{"compound": "gas-phase dissociative electron attachment e⁻ + GeH(vinyl) → Ge(vinyl) + H⁻", "method": "CCSD(T)//ωB97X-D3(BJ)", "remark": "not checked against measurements", "thermochemical threshold energy at 0 K [eV]": 2.24}